Simulation summary

InAlPAs (space group Pmm2) / DFT (LDA) / K0 73 GPa
Ge4S2SeTe (space group #6) / rVV10 / K0 28 GPa